* Ir(211) with adsorbed cyclo-CH2CH2CH2CHCH2CH2CHCH: rev-vdW-DF2 nearest surface Ir distance from adsorbate C 2.11 Å, nearest surface Ir distance from adsorbate H 1.96 Å, longest intra-adsorbate C-C bond length 1.54 Å, length of the C–H bond in the adsorbed state 1.17 Å